B2 sodium hydride was studied in AFQMC on cohesion (with the RPA's size correction), where its auxiliary-field QMC cohesive energy E_coh equals 1.88 eV atom⁻¹ and its ratio of the correlation contribution to the total cohesive energy equals 35 %. Measurements on NaH (Fm-3m) find a cohesive energy of 91.8 kcal/mol (298 K).
CsCuH4 (space group P4/mmm) was studied in AFQMC on cohesion (with the RPA's size correction), where its auxiliary-field QMC cohesive energy E_coh equals 2.18 eV atom⁻¹ and its ratio of the correlation contribution to the total cohesive energy equals 44 %.
rock salt aluminum nitride was studied in AFQMC on cohesion (with the RPA's size correction), where its auxiliary-field QMC cohesive energy E_coh equals 5.66 eV atom⁻¹ and its ratio of the correlation contribution to the total cohesive energy equals 38 %. Measurements on AlN (P63mc) find a cohesive energy of 266.96 kcal/mol (enthalpy of atomisation at 298.15 K).
Within AFQMC on cohesion (with the RPA's size correction), beta-boron trioxide is found to have an auxiliary-field QMC cohesive energy E_coh of 6.65 eV atom⁻¹ and a ratio of the correlation contribution to the total cohesive energy of 27 %. Measurements on B2O3 (phase not stated) find a cohesive energy of 3145.7 kJ/mol (298 K, enthalpy of atomisation at 298.15 K).
Within AFQMC on cohesion (with the RPA's size correction), rhombohedral SrSnN2 (space group No. 166) is found to have an auxiliary-field QMC cohesive energy E_coh of 4.12 eV atom⁻¹ and a ratio of the correlation contribution to the total cohesive energy of 60 %.
Within AFQMC on cohesion (with the RPA's size correction), rock salt barium sulphide is found to have an auxiliary-field QMC cohesive energy E_coh of 4.90 eV atom⁻¹ and a ratio of the correlation contribution to the total cohesive energy of 28 %. Experiment gives it a cohesive energy of 218 kcal/mol, or 4.73 eV per atom.
chalcopyrite beryllium silicon nitride was studied in AFQMC on cohesion (with the RPA's size correction), where its auxiliary-field QMC cohesive energy E_coh equals 5.90 eV atom⁻¹ and its ratio of the correlation contribution to the total cohesive energy equals 33 %.
Within AFQMC on cohesion (with the RPA's size correction), Ni2In-type strontium hydride is found to have an auxiliary-field QMC cohesive energy E_coh of 2.71 eV atom⁻¹ and a ratio of the correlation contribution to the total cohesive energy of 26 %. As measured, SrH2 (Pnma) has a cohesive energy of 2.69 eV per atom.
Within AFQMC on cohesion (with the RPA's size correction), orthorhombic BaMg2O3 (space group No. 71) is found to have an auxiliary-field QMC cohesive energy E_coh of 5.12 eV atom⁻¹ and a ratio of the correlation contribution to the total cohesive energy of 34 %.
Within AFQMC on cohesion (with the RPA's size correction), Li4CdO3 (space group R-3m) is found to have an auxiliary-field QMC cohesive energy E_coh of 3.77 eV atom⁻¹ and a ratio of the correlation contribution to the total cohesive energy of 37 %.
orthorhombic LiCaAs (space group No. 62) was studied in AFQMC on cohesion (with the RPA's size correction), where its auxiliary-field QMC cohesive energy E_coh equals 3.31 eV atom⁻¹ and its ratio of the correlation contribution to the total cohesive energy equals 38 %.
Within AFQMC on cohesion (with the RPA's size correction), ilmenite-type cadmium metagermanate is found to have an auxiliary-field QMC cohesive energy E_coh of 4.35 eV atom⁻¹ and a ratio of the correlation contribution to the total cohesive energy of 46 %.
rhombohedral Ba2AsCl (space group No. 166) was studied in AFQMC on cohesion (with the RPA's size correction), where its auxiliary-field QMC cohesive energy E_coh equals 3.98 eV atom⁻¹ and its ratio of the correlation contribution to the total cohesive energy equals 32 %.
Within AFQMC on cohesion (with the RPA's size correction), wurtzite BeO (space group P63mc) is found to have an auxiliary-field QMC cohesive energy E_coh of 6.19 eV atom⁻¹ and a ratio of the correlation contribution to the total cohesive energy of 24 %. Experiment gives it a cohesive energy of 6.12 eV per atom (heats of formation).
Within AFQMC on cohesion (with the RPA's size correction), rhombohedral ZnAl2C2 (space group No. 166) is found to have an auxiliary-field QMC cohesive energy E_coh of 4.72 eV atom⁻¹ and a ratio of the correlation contribution to the total cohesive energy of 36 %.
Within AFQMC on cohesion (with the RPA's size correction), KPN2 (space group I-42d) is found to have an auxiliary-field QMC cohesive energy E_coh of 4.18 eV atom⁻¹ and a ratio of the correlation contribution to the total cohesive energy of 52 %.
Within AFQMC on cohesion (with the RPA's size correction), tetragonal LiBeP (space group No. 129) is found to have an auxiliary-field QMC cohesive energy E_coh of 3.58 eV atom⁻¹ and a ratio of the correlation contribution to the total cohesive energy of 37 %.
antifluorite dipotassium oxide was studied in AFQMC on cohesion (with the RPA's size correction), where its auxiliary-field QMC cohesive energy E_coh equals 2.66 eV atom⁻¹ and its ratio of the correlation contribution to the total cohesive energy equals 57 %. When K2O (Fm-3m) is measured, the cohesive energy is 2.7338 eV per atom (0 K).
Within AFQMC on cohesion (with the RPA's size correction), hexagonal NaBaAs (space group No. 189) is found to have an auxiliary-field QMC cohesive energy E_coh of 2.99 eV atom⁻¹ and a ratio of the correlation contribution to the total cohesive energy of 43 %.
tetragonal CsAgH2 (space group No. 140) was studied in AFQMC on cohesion (with the RPA's size correction), where its auxiliary-field QMC cohesive energy E_coh equals 2.17 eV atom⁻¹ and its ratio of the correlation contribution to the total cohesive energy equals 40 %.
orthorhombic RbKS (space group No. 62) was studied in AFQMC on cohesion (with the RPA's size correction), where its auxiliary-field QMC cohesive energy E_coh equals 2.79 eV atom⁻¹ and its ratio of the correlation contribution to the total cohesive energy equals 37 %.
Within AFQMC on cohesion (with the RPA's size correction), monoclinic Li2C2O4 (lithium oxalate) (space group No. 14) is found to have an auxiliary-field QMC cohesive energy E_coh of 5.39 eV atom⁻¹ and a ratio of the correlation contribution to the total cohesive energy of 34 %.
monoclinic AlB3O6 (aluminum metaborate) (space group No. 5) was studied in AFQMC on cohesion (with the RPA's size correction), where its auxiliary-field QMC cohesive energy E_coh equals 6.55 eV atom⁻¹ and its ratio of the correlation contribution to the total cohesive energy equals 27 %.
Na3As-type lithium phosphide was studied in AFQMC on cohesion (with the RPA's size correction), where its auxiliary-field QMC cohesive energy E_coh equals 2.92 eV atom⁻¹ and its ratio of the correlation contribution to the total cohesive energy equals 39 %.
Within AFQMC on cohesion (with the RPA's size correction), trigonal MgBe2N2 (space group No. 164) is found to have an auxiliary-field QMC cohesive energy E_coh of 4.89 eV atom⁻¹ and a ratio of the correlation contribution to the total cohesive energy of 33 %.
Within AFQMC on cohesion (with the RPA's size correction), orthorhombic CaBeC (space group No. 62) is found to have an auxiliary-field QMC cohesive energy E_coh of 4.42 eV atom⁻¹ and a ratio of the correlation contribution to the total cohesive energy of 34 %.
chalcopyrite NaPN2 was studied in AFQMC on cohesion (with the RPA's size correction), where its auxiliary-field QMC cohesive energy E_coh equals 4.34 eV atom⁻¹ and its ratio of the correlation contribution to the total cohesive energy equals 48 %.
trigonal CaBe2AsP (space group No. 156) was studied in AFQMC on cohesion (with the RPA's size correction), where its auxiliary-field QMC cohesive energy E_coh equals 3.87 eV atom⁻¹ and its ratio of the correlation contribution to the total cohesive energy equals 37 %.
Within AFQMC on cohesion (with the RPA's size correction), triclinic TlAgF6 (space group No. 2) is found to have an auxiliary-field QMC cohesive energy E_coh of 2.68 eV atom⁻¹ and a ratio of the correlation contribution to the total cohesive energy of 55 %.
Within AFQMC on cohesion (with the RPA's size correction), orthorhombic K2BeS2 (space group No. 72) is found to have an auxiliary-field QMC cohesive energy E_coh of 3.62 eV atom⁻¹ and a ratio of the correlation contribution to the total cohesive energy of 31 %.
PbMg(TeO3)2 (space group P-3m1) was studied in AFQMC on cohesion (with the RPA's size correction), where its auxiliary-field QMC cohesive energy E_coh equals 4.08 eV atom⁻¹ and its ratio of the correlation contribution to the total cohesive energy equals 55 %.
rhombohedral cesium germanium tribromide was studied in AFQMC on cohesion (with the RPA's size correction), where its auxiliary-field QMC cohesive energy E_coh equals 3.04 eV atom⁻¹ and its ratio of the correlation contribution to the total cohesive energy equals 39 %.